Relaxed structures from a DFT study of the etch step *SnCl2 + HCl(g) → *SnCl2-Cl + H (on 1 O) (HCl splitting its H-Cl bond; once the site has reacted with 2 HCl) on bare rutile SnO2(110)

They can include metastable forms, forms that only their symmetry keeps from distorting, and reference structures, such as a clean host or a free molecule. Many lattices were held, and may come from another functional. Learned potentials proposed many of the starting structures, and made any amorphous part.

A slab (3 Cl, 3 H, 96 O and 48 Sn atoms), relaxed in r2SCAN+rVV10 with the first 72 atoms held:
150
Lattice="11.7086 0 0 4.0184 10.9974 0 0 0 30" pbc="T T F"
O 7.163 0.916 6
O 9.784 2.749 6
O 12.405 4.582 6
O 3.318 6.415 6
O 5.939 8.248 6
O 8.56 10.081 6
Sn 5.852 0 7.164
Sn 8.473 1.833 7.164
Sn 11.095 3.666 7.164
Sn 13.716 5.498 7.164
Sn 4.628 7.331 7.164
Sn 7.25 9.164 7.164
O 9.682 0.104 7.285
O 4.644 1.728 7.286
O 12.303 1.937 7.285
O 7.265 3.561 7.286
O 3.216 3.77 7.285
O 9.886 5.394 7.286
O 5.837 5.603 7.285
O 12.507 7.226 7.286
O 8.458 7.436 7.285
O 3.42 9.059 7.286
O 11.079 9.269 7.285
O 6.041 10.892 7.286
Sn 11.706 0 7.57
Sn 2.619 1.833 7.57
Sn 5.24 3.666 7.57
Sn 7.861 5.498 7.57
Sn 10.482 7.331 7.57
Sn 13.104 9.164 7.57
O 7.163 0.916 8.616
O 9.784 2.749 8.616
O 12.405 4.582 8.616
O 3.318 6.415 8.616
O 5.939 8.248 8.616
O 8.56 10.08 8.616
O 11.706 0 9.556
O 2.619 1.833 9.556
O 5.24 3.666 9.556
O 7.861 5.499 9.556
O 10.482 7.332 9.556
O 13.103 9.165 9.556
Sn 7.163 0.916 10.634
Sn 9.784 2.749 10.634
Sn 12.405 4.582 10.634
Sn 3.317 6.415 10.634
Sn 5.939 8.248 10.634
Sn 8.56 10.081 10.634
O 9.226 0.756 10.745
O 5.099 1.077 10.744
O 11.847 2.589 10.745
O 7.72 2.91 10.744
O 2.76 4.421 10.745
O 10.341 4.743 10.744
O 5.381 6.254 10.745
O 12.962 6.576 10.744
O 8.002 8.087 10.745
O 3.875 8.409 10.744
O 10.623 9.92 10.745
O 6.496 10.242 10.744
Sn 1.308 0.916 10.898
Sn 3.929 2.749 10.898
Sn 6.551 4.582 10.898
Sn 9.172 6.415 10.898
Sn 11.793 8.248 10.898
Sn 14.414 10.081 10.898
O 11.706 0 12.166
O 2.619 1.833 12.166
O 5.24 3.666 12.166
O 7.861 5.498 12.166
O 10.482 7.331 12.166
O 13.104 9.164 12.166
O 12.387 4.586 12.715
O 3.308 6.421 12.723
O 5.928 8.251 12.716
O 8.575 10.118 12.729
O 7.169 0.947 12.771
O 9.753 2.745 12.763
Sn 11.092 3.677 14.012
Sn 13.694 5.5 13.999
Sn 4.617 7.335 13.989
Sn 7.256 9.179 13.966
Sn 5.869 0.017 14.067
Sn 8.453 1.843 14.115
O 3.159 3.827 14.064
O 12.537 7.179 14.147
O 8.418 7.506 14.074
O 11.048 9.335 14.127
O 9.661 0.174 14.218
O 4.674 1.676 14.154
O 12.249 1.977 14.164
O 7.276 3.537 14.25
Sn 5.204 3.665 14.201
O 9.921 5.362 14.154
Sn 7.869 5.53 14.203
O 5.791 5.659 14.159
O 3.455 9.01 14.165
Sn 13.095 9.175 14.245
O 6.079 10.843 14.157
Sn 2.607 1.845 14.252
Sn 10.476 7.353 14.269
Sn 4.023 10.995 14.279
O 12.446 4.544 15.337
O 3.311 6.409 15.336
O 5.944 8.241 15.317
O 8.559 10.014 15.34
O 9.813 2.8 15.376
O 7.176 0.884 15.457
H 9.64 3.295 16.213
O 5.023 3.74 16.213
O 7.822 5.706 16.22
O 2.617 1.886 16.263
O 10.422 7.423 16.287
O 13.097 9.124 16.266
O 4.121 10.87 16.347
Sn 6.458 4.668 17.293
Sn 3.241 6.362 17.322
Sn 5.949 8.231 17.296
Sn 8.559 10.012 17.335
O 5.01 0.998 17.38
O 7.576 2.977 17.44
Sn 12.295 4.466 17.359
O 10.333 4.685 17.408
Sn 7.04 0.976 17.555
O 5.301 6.307 17.566
O 12.943 6.466 17.574
O 3.926 8.288 17.647
Sn 14.44 9.931 17.638
O 6.528 10.16 17.59
Sn 1.38 0.981 17.69
O 2.74 4.454 17.747
Sn 9.232 6.299 17.739
O 7.937 8.055 17.729
O 10.553 9.952 17.661
Cl 9.498 1.134 17.791
Sn 3.931 2.727 17.768
Sn 11.749 8.217 17.755
O 11.986 2.613 17.851
O 5.413 3.716 18.853
O 7.733 5.238 18.854
O 13.152 9.084 18.884
O 2.778 1.66 18.96
O 10.444 7.295 18.95
O 4.194 10.776 18.972
O 7.015 1.337 19.54
Sn 7.429 3.257 19.573
H 11.498 0.27 19.711
Cl 9.267 3.366 21.034
Cl 5.987 3.976 21.838
H 7.04 3.908 22.576

A slab (3 Cl, 3 H, 96 O and 48 Sn atoms), relaxed in r2SCAN+rVV10 with the first 72 atoms held:
150
Lattice="11.7086 0 0 4.0184 10.9974 0 0 0 30" pbc="T T F"
O 7.163 0.916 6
O 9.784 2.749 6
O 12.405 4.582 6
O 3.318 6.415 6
O 5.939 8.248 6
O 8.56 10.081 6
Sn 5.852 0 7.164
Sn 8.473 1.833 7.164
Sn 11.095 3.666 7.164
Sn 13.716 5.498 7.164
Sn 4.628 7.331 7.164
Sn 7.25 9.164 7.164
O 9.682 0.104 7.285
O 4.644 1.728 7.286
O 12.303 1.937 7.285
O 7.265 3.561 7.286
O 3.216 3.77 7.285
O 9.886 5.394 7.286
O 5.837 5.603 7.285
O 12.507 7.226 7.286
O 8.458 7.436 7.285
O 3.42 9.059 7.286
O 11.079 9.269 7.285
O 6.041 10.892 7.286
Sn 11.706 0 7.57
Sn 2.619 1.833 7.57
Sn 5.24 3.666 7.57
Sn 7.861 5.498 7.57
Sn 10.482 7.331 7.57
Sn 13.104 9.164 7.57
O 7.163 0.916 8.616
O 9.784 2.749 8.616
O 12.405 4.582 8.616
O 3.318 6.415 8.616
O 5.939 8.248 8.616
O 8.56 10.08 8.616
O 11.706 0 9.556
O 2.619 1.833 9.556
O 5.24 3.666 9.556
O 7.861 5.499 9.556
O 10.482 7.332 9.556
O 13.103 9.165 9.556
Sn 7.163 0.916 10.634
Sn 9.784 2.749 10.634
Sn 12.405 4.582 10.634
Sn 3.317 6.415 10.634
Sn 5.939 8.248 10.634
Sn 8.56 10.081 10.634
O 9.226 0.756 10.745
O 5.099 1.077 10.744
O 11.847 2.589 10.745
O 7.72 2.91 10.744
O 2.76 4.421 10.745
O 10.341 4.743 10.744
O 5.381 6.254 10.745
O 12.962 6.576 10.744
O 8.002 8.087 10.745
O 3.875 8.409 10.744
O 10.623 9.92 10.745
O 6.496 10.242 10.744
Sn 1.308 0.916 10.898
Sn 3.929 2.749 10.898
Sn 6.551 4.582 10.898
Sn 9.172 6.415 10.898
Sn 11.793 8.248 10.898
Sn 14.414 10.081 10.898
O 11.706 0 12.166
O 2.619 1.833 12.166
O 5.24 3.666 12.166
O 7.861 5.498 12.166
O 10.482 7.331 12.166
O 13.104 9.164 12.166
O 9.779 2.738 12.721
O 12.392 4.586 12.726
O 3.303 6.418 12.722
O 5.96 8.272 12.728
O 7.136 0.898 12.753
O 8.575 10.103 12.768
Sn 8.446 1.822 14
Sn 11.088 3.671 13.999
Sn 13.702 5.497 14.013
Sn 4.632 7.335 13.962
O 3.159 3.83 14.089
O 5.791 5.661 14.124
O 12.548 7.171 14.131
O 8.431 7.499 14.122
Sn 7.279 9.188 14.055
Sn 9.862 10.989 14.134
O 9.661 0.16 14.189
O 4.678 1.68 14.159
Sn 2.615 1.841 14.243
O 12.242 1.979 14.175
O 7.295 3.532 14.176
Sn 5.223 3.667 14.216
O 9.909 5.343 14.177
Sn 7.848 5.53 14.228
Sn 10.486 7.339 14.248
O 3.461 9.003 14.152
Sn 13.104 9.165 14.237
O 11.057 9.321 14.163
O 6.075 10.845 14.17
Sn 4.023 10.988 14.264
O 9.783 2.75 15.317
O 3.329 6.406 15.339
O 5.933 8.207 15.316
O 7.206 0.925 15.397
O 12.39 4.575 15.361
O 8.571 10.027 15.47
H 9.272 3.255 15.982
O 2.612 1.902 16.245
O 5.095 3.77 16.217
O 7.809 5.665 16.263
O 10.517 7.332 16.266
O 13.159 9.09 16.261
O 4.092 10.867 16.332
O 7.815 3.063 17.127
Sn 3.285 6.326 17.321
Sn 5.991 8.211 17.289
O 5.095 1.082 17.359
Sn 7.082 1.089 17.446
Sn 12.346 4.45 17.372
Sn 6.477 4.603 17.491
O 10.703 10.058 17.538
O 6.497 10.152 17.488
O 12.962 6.454 17.6
O 7.953 8.049 17.648
O 3.971 8.233 17.636
Sn 14.519 9.851 17.63
Sn 8.595 10.082 17.607
Sn 1.39 0.951 17.653
Cl 9.54 1.088 17.685
Sn 3.929 2.728 17.736
O 2.734 4.437 17.712
O 10.311 4.638 17.704
O 5.352 6.281 17.664
Sn 9.232 6.435 17.655
Sn 11.794 8.275 17.745
O 11.941 2.592 17.781
Sn 8.993 3.414 18.833
O 5.393 3.57 18.825
O 2.74 1.681 18.91
O 7.979 5.181 18.867
O 10.469 7.355 18.897
O 13.211 9.103 18.894
O 4.197 10.762 18.945
O 7.447 1.933 19.399
H 6.61 2.45 19.554
H 11.558 0.169 19.758
Cl 8.628 10.154 19.953
Cl 10.273 3.087 20.711
